DFT results

NaI(100) deposited on cubic HfO2(111) | r2SCAN+rVV10 | interface separation energy 0.273 J/m2 | shortest distance across the interface 2.51 Å | interface dipole potential 0.0562 eV
Cu(111) deposited on RuSi(110) | r2SCAN+rVV10 (remark: this method failed a lab check: work of separation) | interface separation energy 3.48 J/m2